First-principles data

Q: What does DFT-r2SCAN give for Al4GeO8 (space group C2/m)?
A: The highest principal lattice thermal conductivity (LTC) at 300 K from an r2SCAN phonon BTE calculation is 41.34 W/mK.

Q: What does r2SCAN+rVV10 give for CdIn2GeN4 (space group I-42m)?
A: The highest principal lattice thermal conductivity (LTC) at 300 K from an r2SCAN phonon BTE calculation is 37.99 W/mK.

Task: estimate the r2SCAN+rVV10 result for SiSeS (space group P2_1/c).
Answer: highest principal lattice thermal conductivity (LTC) at 300 K from an r2SCAN phonon BTE calculation 6.04 W/mK

Task: estimate the DFT-r2SCAN result for Li2BaSiTe4 (space group I-42m).
Answer: highest principal lattice thermal conductivity (LTC) at 300 K from an r2SCAN phonon BTE calculation 2.10 W/mK

Q: What does DFT-r2SCAN give for CaCd(CO3)2 (space group R-3)?
A: The highest principal lattice thermal conductivity (LTC) at 300 K from an r2SCAN phonon BTE calculation is 3.39 W/mK.

Q: What does DFT-r2SCAN give for MgSn2O3 (space group Pnma)?
A: The highest principal lattice thermal conductivity (LTC) at 300 K from an r2SCAN phonon BTE calculation is 6.34 W/mK.

Task: estimate the DFT-r2SCAN result for ThW2O8 (thorium tungstate) (space group C2/c).
Answer: highest principal lattice thermal conductivity (LTC) at 300 K from an r2SCAN phonon BTE calculation 1.19 W/mK

Q: What does r2SCAN+D4 give for SiS (silicon monosulfide) (space group Cmc2_1)?
A: The highest principal lattice thermal conductivity (LTC) at 300 K from an r2SCAN phonon BTE calculation is 16.34 W/mK and the increase in lattice thermal conductivity on isotopic purification at 300 K (dispersion-corrected r2SCAN) is 1.18 %.